LDA predicts that Al3As2Sb [P3m1] has a bulk modulus of 67 GPa.
HISS gives CaPdRuSi2 [I-4m2] a bulk modulus of 134 GPa.
PET-MAD-S 1.6 (machine-learned potential) gives tetragonal CuRuSr2Si2 [P-4m2] a bulk modulus of 25 GPa.
PET-OMAD-S (machine-learned potential) predicts that BaO [P63/mmc] has a bulk modulus of 59 GPa. Experiment gives BaO (rock salt, Fm-3m) a bulk modulus of 75.4 GPa (298 K, adiabatic, Hill average of single-crystal constants, ultrasonic pulse).
PBEsol predicts that rhombohedral ScSr2 [R-3m] has a bulk modulus of 18 GPa.
EAM (force field) gives rhombohedral Al2Ni5 [R-3m] a bulk modulus of 118 GPa.
PBEsol gives trigonal AgCdCl3 [P-31m] a bulk modulus of 23 GPa.
r2SCAN predicts that monoclinic AuAgRh4La4 [C2/m] has a bulk modulus of 83 GPa.
PBEsol predicts that orthorhombic ZnCuHf [Immm] has a bulk modulus of 129 GPa.
PBEsol gives cubic NbBaO3 a bulk modulus of 187 GPa.
PET-OMat-S (machine-learned potential) gives VZn7 [Fm-3m] a bulk modulus of 80 GPa.
MACE-MPA-0 (machine-learned potential) predicts that monoclinic SnY2Se4 [C2/m] has a bulk modulus of 42 GPa.